First-principles data

[r²SCAN + a Boltzmann size-effect model] Ru2Si (space group Pnma), (010)-oriented single crystal, current direction [100], completely diffuse boundary scattering at the surfaces (remark: not checked against measurements; its bulk resistivity comes from a calculation that missed its lab check): 295 K resistivity of a 5 nm-thick film = 83.2 micro-ohm cm, 295 K resistivity of a 10 nm-thick film = 69.4 micro-ohm cm, 295 K resistivity of a 20 nm-thick film = 63.0 micro-ohm cm
[r2SCAN] an O vacancy in amorphous In-Ga-Zn oxide (In:Ga:Zn = 1:4:1), Fermi level at the conduction band minimum, against ½O2 (remark: a learned potential made the glass; not checked against measurements): site-to-site standard deviation of the formation energy in charge state +2 = 0.64 eV
[B2GP-PLYP-D3(BJ)//ωB97X-D3(BJ)] gas-phase dissociative ionization e⁻ + SnH3(OSiMe3) → SnH2(OSiMe3) + H⁺ + 2 e⁻ (remark: not checked against measurements): 0 K thermochemical threshold energy = 16.65 eV
[HSE06-D3//r²SCAN+rVV10] NbCl5 on H-terminated Si0.5Ge0.5(100)-(2×1), with one H per dimer atom, adsorbed as the whole molecule, 0.82 per square nanometre (remark: not checked against measurements; one random arrangement of the alloy): Ead (negative values indicate attraction to the surface) = -1.02 eV
[ωB97M-V without VV10//ωB97X-D3(BJ)] gaseous WH2F3, name: trifluorodihydridotungsten: permanent dipole moment (PDM) = 0.66 D
[r²SCAN+rVV10//rev-vdW-DF2] the reaction CH2C(O)CHCHCHCHCH* → CH2C(O)CHCHCH* + C2H2* on Mo(110) (remark: not checked against measurements): reaction energy at infinite separation of the adsorbed species = -1.04 eV
[transition-state theory on r²SCAN+rVV10 (no better than guessing on published processes)] bare Ru(0001) versus AlN(0001), with NH2 on three in four of the top Al atoms and NH3 on the rest, initial uptake of bis(ethylcyclopentadienyl)ruthenium after the inhibitor (dimethylamino)trimethylsilane (100 Pa; a layer with a one-molecule gap in each cell wherever it stays), precursor at 10 Pa (remark: this method missed its lab check on sticking probabilities; first steps on ideal surfaces, not a film's selectivity; this approach missed its lab check on selectivity; uptake on AlN may be too low; uptake on Ru(0001) may be too high): log10 of the uptake selectivity for Ru(0001) over AlN (ratio of rates) at 150 °C = 36.6, log10 of the uptake selectivity for Ru(0001) over AlN (ratio of rates) at 250 °C = 30.5, log10 of the uptake selectivity for Ru(0001) over AlN (ratio of rates) at 350 °C = 26.3
[HSE06] 4H-SiC, defect pair of a boron atom occupying a silicon lattice site and a boron atom occupying a carbon lattice site, 4H polytype, charge -1, spin 1/2, on the hexagonal site of Si and the quasi-cubic site of C, about Cs symmetry, nucleus: B with 3 C at 1.69 to 1.70 Å, part of the defect, 2.05 Å from the atom with the most spin (remark: in a test radical the isotropic part was over 25% off the all-electron value): smallest-magnitude ¹¹B A-tensor principal component = -6.20 MHz, intermediate-magnitude principal value of A(¹¹B) = -6.23 MHz, principal ¹¹B hyperfine coupling constant with the largest absolute value = 46.0 MHz, core-polarization contribution to the ¹¹B isotropic hyperfine coupling constant = -20.6 MHz
[optB86b-vdW on r²SCAN geometries] HfB2 (space group P6/mmm), copper atom occupying a hafnium lattice site, rich conditions defined by equilibrium with the elemental solids or by vacancy formation energies falling to zero, other intermetallic or compound phases disregarded (remark: not checked against measurements; may not be converged with the cell's size): heat of solution of bulk copper at the Hf-rich limit = 4.78 eV, heat of solution of bulk copper at the B-rich limit = 1.66 eV
[r²SCAN+rVV10] slab model of the orthorhombic Pca21 ZrO2 (011) surface (free-standing, 8 cation layers), polar axis along c, 3 H2O adsorbed on each surface per 38 Å² cell (remark: not checked against measurements): effective coordination number (ECoN) of cation layer 7 from the positive polar face = 6.6, effective coordination number (ECoN) of cation layer 8 from the positive polar face = 6.4
[binary-encounter-Bethe (BEB) theory on Hartree-Fock orbitals with an ωB97M-V threshold] gaseous aniline (remark: not checked against measurements): Maxwellian electron-impact ionization rate coefficient at Te = 2 eV = 7.4e-16 m³/s, Maxwellian electron-impact ionization rate coefficient at Te = 3 eV = 4.4e-15 m³/s, Maxwellian electron-impact ionization rate coefficient at Te = 5 eV = 2.3e-14 m³/s, Maxwellian electron-impact ionization rate coefficient at Te = 10 eV = 1.1e-13 m³/s
[HSE06 ΔSCF on r²SCAN+rVV10 geometries] bare monoclinic HfO2(-111), Ga atom (bonded to 3 C, and to O of the surface) of intact adsorbed GaEt3, coverage 0.76 per nm² (remark: not checked against measurements): core-level Ga 2p3/2 binding-energy shift (relative to Ga bonded to 3 C in gaseous GaEt3) = -1.69 eV
[HISS] interstitial H near the a-SiO2/a-InGaZnO4 interface, d = 1.0 Å from interface 1 into a-InGaZnO4, bonding: 1 O (q = +1), 2 Ga (q = -1) (remark: one site in one model; the same calculation in HSE06 missed its lab check): U_eff (q = 0) = -4.30 eV
[r²SCAN + a Boltzmann size-effect model] orthorhombic ScRuSi, (010)-oriented single crystal, current direction [100], completely diffuse boundary scattering at the surfaces (remark: not checked against measurements; its bulk resistivity comes from a calculation that missed its lab check): line resistivity at 295 K (5 nm CD, aspect ratio 1) = 186 micro-ohm cm, line resistivity at 295 K (10 nm CD, aspect ratio 1) = 158 micro-ohm cm, line resistivity at 295 K (20 nm CD, aspect ratio 1) = 144 micro-ohm cm
[HSE06] beta-Ga2O3 (space group C2/m), Li on Ga's site next to Li on Ga's site, in its lowest form at each charge (remark: the pair may not be bound; the supercell may bias an open shell's anisotropy; not checked against measurements): lowest principal value of the force dipole tensor at defect charge q = -3, Fermi level at the top of the valence band (positive when it dilates the crystal) = 5.5 eV, intermediate principal double-force moment of the defect (elastic dipole, positive = expansive), charge -3, Fermi level at the top of the valence band = 6.5 eV, largest principal value of the elastic dipole tensor in charge state -3 with the Fermi level at the VBM (positive for lattice expansion) = 7.4 eV
[scalar-relativistic MP2] an isolated pair of neutral Ba and Tl atoms, lowest electronic state found, relative to the separate atoms (remark: not checked against measurements; lacks spin-orbit coupling, which matters here): interatomic potential at 1.2 Å = 163.7 eV, interatomic potential at 1.3 Å = 110.5 eV, interatomic potential at 1.4 Å = 75.94 eV, interatomic potential at 1.5 Å = 52.88 eV, interatomic potential at 1.6 Å = 37.18 eV, interatomic potential at 1.8 Å = 18.73 eV